α-cristobalite SiO2(101) (Si-H coverage 4.9 nm⁻²), (dimethylamino)trimethylsilane adsorbed, 1.63 nm² of surface per supercell
functional: r2SCAN+rVV10
shortest distance from the molecule's H to the surface's Si: 3.12 Å
net Bader charge of the adsorbed molecule: 0.00 e

a-Si3N4 with an areal density of 4.3 per nm² for NH2 and 4.3 per nm² for NH, (cyclopentadienyl)trimethoxohafnium adsorbed on a full inhibitor layer of acetic acid (bound by AcOH + NH2* → C2H3O2* + NH3; 4.3 per nm²), less one molecule per cell,, 1.16 nm² of surface per supercell
functional: r2SCAN+rVV10
remark: one patch of a glass that a learned potential made; the slab has a lower form
shortest distance from the molecule's H to the surface's Si: 2.93 Å
height of the precursor's Hf above the undisturbed layer's top heavy atom: 1.0 Å
net Bader charge of the adsorbed molecule: 0.01 e